First-principles data

[HISS] m-HfO2, P_O, 4-coordinate O site, mean O–Hf bond length 2.20 Å, spin-only moments 0 μB (charge +5) and 1 μB (charge +4), charge +5 in a higher-lying local minimum (remark: it has rearranged away from the named sites; one charge is never the lowest (negative U); an unsure charge correction; such values missed their lab check): ΔE_rel at q = +5, initial geometry q = +4 = 2.38 eV, ΔE_rel at q = +4, initial geometry q = +5 = 2.54 eV